DFT results

## clean Rh(111), ordered monolayer of the amine C12H27N (R-NH2 → RNH2*, R = dodecyl), 4.02 molecules per nm², 1 per cell
rev-vdW-DF2 results
remark: this kind of calculation missed its lab check
SAM thickness (uncoated surface's top atom to molecules' top atom, H atoms excluded): 12.6 Å

## adsorbate-free monoclinic HfO$_{2}$(001) surface after reconstruction, one impact of a neutral 25 eV Ar atom, incident along the normal, aimed at a point 0.1 Å from the highest Hf atom, on a line that passes 1.72 Å from O at the top and 0.10 Å from Hf 0.9 Å below the top, slab at 0 K, at the moment of the greatest force on the projectile
r2SCAN meta-GGA results
remark: not checked against measurements; one trajectory, not a mean
P.E. w.r.t. the resting slab and a non-interacting projectile: 20.30 eV

## amorphous-phase In$_{2}$O$_{3}$, In atom (with a share of the trapped electrons; neighbours O at 2.14, 2.18, 2.19 and 2.24 Å; nearest metal In at 3.04 Å; 4.88 Å from the defect) at interstitial H (charge -1; as a hydroxyl; nearest metals In at 2.3 Å, In at 2.7 Å, In at 2.7 Å, In at 2.8 Å and In at 3.1 Å)
r2SCAN ΔSCF results
remark: not checked against measurements; a learned potential made the glass; it may ionize in a larger cell; metals trap two of the electrons, and in HSE06 such forms are almost never as stable as charge +1; includes a lasting rearrangement of the glass; without the cell's charged background, about 0.2 eV higher per unit of positive charge
In 3d core-level binding energy shift relative to the In average in the defect-free film: -0.38 eV

## GaAs(110) with coadsorbed OH and H, one on each first-layer Ga and As atom, respectively, surface O atom (bonded to Ga, and to Ti of the adsorbate; 0.1 Å below the adsorbate-free surface's top heavy atom) beside the adsorbed product of the step O-H* + TiCl4 → O-TiCl3* + HCl, coverage 0.74 per nm²
r2SCAN+rVV10 results
remark: the surface is metastable, as it has a lower form; the product may have lower forms
interatomic distance between bonded O and Ga atoms: 1.87 Å
bond length between surface O and adsorbate Ti: 1.70 Å

## Sc(MeCp)3 adsorbed on Al/Sc-terminated Al3Sc(111) precovered with 3.4 C2H5 per nm², 2.03 nm² cell
rev-vdW-DF2 results
remark: the surface itself rearranges; the layer rearranges into a higher form than its reference, and a lower one may exist
net Bader charge of the adsorbate: -0.29 e
ΔWF on adsorption: -0.41 eV
highest-frequency harmonic mode of the adsorbate: 3151 1/cm

## reaction Al(C$_{2}$H$_{5}$)$_{3}$Cl(a) + Cu(a) → Al(C$_{2}$H$_{5}$)$_{2}$Cl(a) + Cu(C$_{2}$H$_{5}$)(a) on Al/Cu-terminated (101) θ-CuAl$_{2}$
optB88-vdW//rev-vdW-DF2 results
remark: this method puts whole depositions too far uphill
reaction energy E$_{rxn}$, non-interacting separate adsorbates: -0.45 eV

## aqueous oxidation of the Si-H bond of Si(SiH$_{3}$)$_{2}$(OH)-H (a cluster model of silicon) by H$_{2}$O$_{2}$ with HF, 3 further explicit waters, etchant at 1 mol/L, its parts already together, multistep oxidation
ωB97M-V/SMD//B3LYP-D4 results
remark: this method missed its lab check
E$_{el}$(reactant complex) − E$_{el}$(separated reactants): -34.4 kJ mol⁻¹
E$_{el}$(TS1) − E$_{el}$(separated reactants) for Si–O bond formation with H transfer: 20.1 kJ mol⁻¹
electronic energy of the intermediate adduct with respect to the isolated reactants: 17.6 kJ mol⁻¹
electronic energy of the second transition state relative to the separated reactants (H-O forms, Si-H breaks, O-O breaks and 3 H transfers): 71.0 kJ/mol
E$_{el}$(product complex) − E$_{el}$(separated reactants): -483.0 kJ mol⁻¹

## surface reaction SiH$_{3}$Cl* → SiH$_{2}$Cl* + H* on the silicon-terminated (111) face of C54-phase TiSi$_{2}$ at an initial CH$_{3}$CH(CH$_{3}$)O coverage of 4.4 per nm², 1.36 nm² cell
optB88-vdW//rev-vdW-DF2 results
remark: the same calculation in rev-vdW-DF2 missed its lab check on clean surfaces' barriers; the surface itself rearranges; the layer rearranges into a higher form than its reference, and a lower one may exist; the layer has a lower arrangement that the search missed; counts from the reactant's rearranged layer; the top may be too high, as its layer is in a higher form than the reactant's; the search may have missed a lower arrangement of the layer
E$_{a}$,rev (from separately adsorbed products): 0.21 eV